crystal, space group, theory, result
Li2BaGeO4, I-42m, "a calculation of effective masses (r²SCAN on HSE06's structure, without spin-orbit coupling)", mean hole mass 1.51 mₑ; density-of-states mass of the electrons 0.48 mₑ; electron mass in the lightest direction 0.45 mₑ; electron mass in the heaviest direction 0.50 mₑ; electrons' distance to the next band at their edge 1.44 eV; density-of-states mass of the holes 6.15 mₑ
Nb2Bi2BaO9, "I4/mmm, #139", "r²SCAN, averaged at 300 K", mean hole mass 2.73 mₑ